First-principles data

LAK on r2SCAN geometries run on amorphous In-Zn oxide (In:Zn = 1:3), Zn atom (bonded to 4 O; 3.82 Å from the defect) at an O vacancy (charge +2; the missing O was bonded to 1 In and 3 Zn; nearest metals In at 2.1 Å, Zn at 2.3 Å, Zn at 2.7 Å, Zn at 3.1 Å and Zn at 3.2 Å) (remark: such values missed their lab check; a learned potential made the glass) finished: ⁶⁷Zn quadrupolar coupling constant C_Q = 16.4 MHz
LAK on r2SCAN geometries run on low-density amorphous InGaZnO4 (5.24 g/cm³), Zn atom (bonded to 3 O; to 4 O without the defect; 1.85 Å from the defect) at an O vacancy (charge 0; the missing O was bonded to 2 In and 2 Zn; nearest metals In at 1.7 Å, Zn at 1.9 Å, In at 2.1 Å, Zn at 2.1 Å and Ga at 3.4 Å) (remark: such values missed their lab check; a learned potential made the glass) finished: ⁶⁷Zn quadrupolar coupling constant C_Q = 25.9 MHz
DFT-r2SCAN run on a-InGaZnO (In:Ga:Zn = 2:1:1), Zn atom (bonded to 3 O; to 4 O without the defect; 1.57 Å from the defect) at an O vacancy holding one H (charge -1; as H on metal; the missing O was bonded to 1 Ga and 2 Zn; nearest metals Zn at 1.6 Å, Ga at 1.6 Å, Zn at 2.2 Å, Zn at 2.6 Å and In at 3.3 Å) (remark: such values missed their lab check; a learned potential made the glass; the structure isn't a minimum in HSE06; it may ionize in a larger cell; metals trap two of the electrons, and in HSE06 such forms are almost never as stable as charge +1) finished: ⁶⁷Zn quadrupolar coupling constant C_Q = 29.3 MHz, ηQ = 0.67
HSE06 on r2SCAN geometries run on a-InGaZnO (In:Ga:Zn = 5:1:3), Zn atom (bonded to 4 O at 1.92 to 2.10 Å), non-defective cell, melt-quench realization 3 (remark: such values missed their lab check; a learned potential made the glass) finished: ⁶⁷Zn quadrupolar coupling constant C_Q = -24.7 MHz
DFT-r2SCAN run on a-InGaZnO (In:Ga:Zn = 1:1:4), Zn atom (bonded to 4 O; 3.20 Å from the defect) at an O vacancy (charge +2; the missing O was bonded to 1 In and 3 Zn; nearest metals In at 2.0 Å, Zn at 2.4 Å, Zn at 2.4 Å, Zn at 2.5 Å and Zn at 3.1 Å) (remark: such values missed their lab check; a learned potential made the glass) finished: ⁶⁷Zn quadrupolar coupling constant C_Q = 31.7 MHz, ηQ = 0.17
LAK on r2SCAN geometries run on a-InGaZnO (In:Ga:Zn = 4:2:3), Zn atom (bonded to 5 O; to 4 O without the defect; 3.36 Å from the defect) at an O vacancy holding one H (charge +1; as H on metal; the missing O was bonded to 1 In, 1 Ga and 2 Zn; nearest metals Zn at 1.8 Å, Zn at 2.1 Å, In at 2.5 Å, Ga at 2.9 Å and Zn at 3.4 Å) (remark: such values missed their lab check; a learned potential made the glass) finished: ⁶⁷Zn quadrupolar coupling constant C_Q = 44.4 MHz
LAK on r2SCAN geometries run on a-InGaZnO (In:Ga:Zn = 1:3:2), Zn atom (bonded to 4 O; 3.80 Å from the defect) at interstitial H (charge -1; as a hydroxyl; nearest metals Ga at 2.4 Å, Zn at 2.5 Å, In at 3.1 Å, Ga at 3.4 Å and Zn at 3.7 Å) (remark: such values missed their lab check; a learned potential made the glass; it may ionize in a larger cell; metals trap two of the electrons, and in HSE06 such forms are almost never as stable as charge +1) finished: ⁶⁷Zn quadrupolar coupling constant C_Q = -27.5 MHz
DFT-r2SCAN run on amorphous In-Ga-Zn oxide (In:Ga:Zn = 1:3:6), Zn atom (bonded to 4 O; 3.13 Å from the defect) at interstitial H (charge -1; as H on metal; nearest metals Zn at 1.6 Å, Zn at 1.7 Å, Zn at 2.7 Å, Zn at 3.0 Å and Zn at 3.0 Å) (remark: such values missed their lab check; a learned potential made the glass; usually not the lowest form at this charge) finished: ⁶⁷Zn quadrupolar coupling constant C_Q = 12.3 MHz, ηQ = 0.30
LAK on r2SCAN geometries run on amorphous Ga-Zn-O with Ga:Zn = 1:5, Zn atom (bonded to 4 O at 1.93 to 2.04 Å) (the lower in coupling of 2 such), non-defective cell, melt-quench realization 2 (remark: such values missed their lab check; a learned potential made the glass) finished: ⁶⁷Zn quadrupolar coupling constant C_Q = 9.6 MHz
DFT-r2SCAN run on amorphous In-Zn-O with In:Zn = 1:1, Zn atom (bonded to 4 O; 2.92 Å from the defect) at interstitial H (charge -1; as H on metal; nearest metals In at 1.8 Å, Zn at 2.3 Å, Zn at 2.7 Å, Zn at 2.9 Å and Zn at 3.0 Å) (remark: such values missed their lab check; a learned potential made the glass; usually not the lowest form at this charge; includes a lasting rearrangement of the glass) finished: ⁶⁷Zn quadrupolar coupling constant C_Q = 25.5 MHz, ηQ = 0.69
LAK on r2SCAN geometries run on amorphous Ga-Zn oxide (Ga:Zn = 1:1), Zn atom (with a share of the trapped electrons; neighbours O at 1.87, 1.91 and 2.28 Å; nearest metal Ga at 2.51 Å; 1.9 Å from the defect) at an O vacancy holding one H (charge -1; as H on metal; the missing O was bonded to 2 Ga and 2 Zn; nearest metals Ga at 1.5 Å, Ga at 1.6 Å, Zn at 1.9 Å, Zn at 2.4 Å and Zn at 2.9 Å) (remark: such values missed their lab check; a learned potential made the glass; metals trap two of the electrons, and in HSE06 such forms are almost never as stable as charge +1) finished: ⁶⁷Zn quadrupolar coupling constant C_Q = 34.2 MHz, ηQ = 0.41
DFT-r2SCAN run on amorphous In-Zn oxide (In:Zn = 1:5), Zn atom (bonded to 4 O; 3.66 Å from the defect) at interstitial H (charge -1; as a hydroxyl; nearest metals Zn at 2.3 Å, Zn at 2.4 Å, Zn at 2.4 Å, Zn at 2.5 Å and In at 2.8 Å) (remark: such values missed their lab check; a learned potential made the glass; it may ionize in a larger cell; metals trap two of the electrons, and in HSE06 such forms are almost never as stable as charge +1) finished: ⁶⁷Zn quadrupolar coupling constant C_Q = 28.6 MHz, ηQ = 0.44
HSE06 on r2SCAN geometries run on a-InGaZnO (In:Ga:Zn = 1:1:2), Zn atom (bonded to 4 O at 1.93 to 2.03 Å), non-defective cell, melt-quench realization 2 (remark: such values missed their lab check; a learned potential made the glass) finished: ⁶⁷Zn quadrupolar coupling constant C_Q = 18.4 MHz
DFT-r2SCAN run on amorphous In-Ga-Zn oxide (In:Ga:Zn = 5:1:6), Zn atom (bonded to 4 O and 1 H; to 4 O without the defect; 1.77 Å from the defect) at interstitial H (charge -1; as H on metal; nearest metals Zn at 1.7 Å, Zn at 1.7 Å, Zn at 1.8 Å, In at 2.9 Å and Zn at 3.3 Å) (remark: such values missed their lab check; a learned potential made the glass; usually not the lowest form at this charge; includes a lasting rearrangement of the glass) finished: ⁶⁷Zn quadrupolar coupling constant C_Q = 28.6 MHz, ηQ = 0.61
HSE06 on r2SCAN geometries run on amorphous Ga-Zn-O with Ga:Zn = 1:2, Zn atom (bonded to 4 O and 1 H; to 4 O without the defect; 1.68 Å from the defect) at an O vacancy holding two H (charge 0; as two H on metals; the missing O was bonded to 2 Ga and 1 Zn; nearest metals Ga at 1.8 Å, Zn at 2.0 Å, Zn at 2.5 Å, Zn at 2.6 Å and Zn at 3.5 Å) (remark: such values missed their lab check; a learned potential made the glass; includes a lasting rearrangement of the glass) finished: ⁶⁷Zn quadrupolar coupling constant C_Q = -10.9 MHz
DFT-r2SCAN run on a-InGaZnO (In:Ga:Zn = 1:2:1), Zn atom (bonded to 5 O; 3.61 Å from the defect) at interstitial H (charge +1; as a hydroxyl; nearest metals Zn at 2.4 Å, Zn at 2.5 Å, Zn at 2.7 Å, Ga at 3.1 Å and Ga at 3.1 Å) (remark: such values missed their lab check; a learned potential made the glass) finished: ⁶⁷Zn quadrupolar coupling constant C_Q = 13.4 MHz, ηQ = 0.20